DFT results

With DD-PBE0 on HSE06 geometries, we obtain for a W(i) center in wurtzite GaN (#186) (charge +2, spin 1, about Cs symmetry, nucleus: Ga with 4 N at 1.92 to 1.97 Å, 3.29 Å from the atom with the most spin, mean of 2 alike) a Voronoi spin population of the atom of 0.012 electrons. Calculations on Sc on Al's site next to interstitial H in wurtzite AlN (P63mc) (charge 0, spin 1/2, about Cs symmetry, nucleus: Sc with 1 H at 2.03 Å and 4 N at 2.05 to 2.11 Å, part of the defect, 2.03 Å from the atom with the most spin) with PBEsol on HSE06 geometries (remark: this charge is never the stable one) yield a Voronoi spin population of the atom of 0.032 electrons. Calculations on Ti on Hf's site next to a vacancy of O in HfSiO4 (I41/amd) (charge -2, spin 1, about Cs symmetry, nucleus: Si with 3 O at 1.69 to 1.70 Å, 2.85 Å from the atom with the most spin) with HSE yield a Voronoi spin population of the atom of 0.045 electrons, a local s-channel spin population (PAW-sphere projection) of -0.009 electrons, a p contribution to the site's PAW-sphere spin magnetisation of -0.002 electrons and a d-orbital spin population in the atom's PAW sphere of 0.007 electrons. Calculations on the Au(Si)–Cr(i) center in diamond cubic Si (charge 0, spin 3/2, about C3v symmetry, nucleus: Si with 4 Si at 2.32 to 2.35 Å, 4.83 Å from the atom with the most spin, mean of 3 alike) with PBEsol on HSE06 geometries (remark: may be spin-contaminated; sensitive to the k-mesh) yield a Voronoi spin population of the atom of 0.024 electrons. Calculations on an Ir(i) center in beta-Si3N4 (#176) (charge +2, spin 1/2, about Ci symmetry, nucleus: Si with 4 N at 1.70 to 1.78 Å, 2.84 Å from the atom with the most spin, mean of 2 alike) with r2SCAN on HSE06 geometries yield a Voronoi spin population of the atom of 0.000 electrons. Calculations on a Cu(Y) center in cubic Y2O3 (#206) (charge 0, spin 1, on the Y site with 6 O at a mean 2.28 Å, about S6 symmetry, nucleus: Y with 6 O at 2.24 to 2.33 Å, 3.97 Å from the atom with the most spin, mean of 6 alike) with DD-PBE0 on HSE06 geometries yield a Voronoi spin population of the atom of 0.002 electrons. Calculations on a Sr(Hf) center in monoclinic HfO2 (charge -1, spin 1/2, about C1 symmetry, nucleus: Hf with 7 O at 2.02 to 2.43 Å, 2.02 Å from the atom with the most spin) with r2SCAN on HSE06 geometries (remark: this charge is never the stable one) yield a Voronoi spin population of the atom of -0.014 electrons. With PBEsol on HSE06 geometries, we obtain for the Se(As)–V(Ga) center in ZB GaAs (charge 0, spin 1, about Cs symmetry, nucleus: Se with 3 Ga at 2.47 to 2.48 Å, part of the defect, 3.89 Å from the atom with the most spin) (remark: the ground state is unsure) a Voronoi spin population of the atom of 0.022 electrons. Calculations on a Cr(i) center in alpha-Ge (at the measured lattice, charge +1, spin 5/2, about Td symmetry, nucleus: Ge with 4 Ge at 2.45 Å, 6.19 Å from the atom with the most spin, mean of 12 alike) with HSE yield a Voronoi spin population of the atom of 0.003 electrons, a local s-channel spin population (PAW-sphere projection) of 0.001 electrons and a p contribution to the site's PAW-sphere spin magnetisation of 0.001 electrons. With PBEsol on HSE06 geometries, we obtain for the P(C)–Sc(Si) center in 4H-SiC (4H polytype, charge +1, spin 1/2, on the quasi-cubic site of C and the quasi-cubic site of Si, about Cs symmetry, nucleus: C with 3 Si at 1.83 to 1.85 Å and 1 Sc at 2.07 Å, 3.68 Å from the atom with the most spin, mean of 2 alike) a Voronoi spin population of the atom of 0.032 electrons. Calculations on the Ga(Hf)–Y(Zr) center in ordered Hf0.5Zr0.5O2 (#7) (polar orthorhombic phase, Hf and Zr in alternate (001) planes, charge -1, spin 1/2, about C1 symmetry, nucleus: Hf with 7 O at 2.03 to 2.29 Å, 2.29 Å from the atom with the most spin) with r2SCAN on HSE06 geometries (remark: this charge is never the stable one) yield a Voronoi spin population of the atom of -0.012 electrons. Calculations on the Nb(Zr)–V(O) center in baddeleyite (ZrO2) (charge -1, spin 1, on the O site with 4 Zr at a mean 2.21 Å, about C1 symmetry, nucleus: Zr with 6 O at 2.08 to 2.20 Å, 3.31 Å from the atom with the most spin) with PBEsol on HSE06 geometries yield a Voronoi spin population of the atom of 0.078 electrons.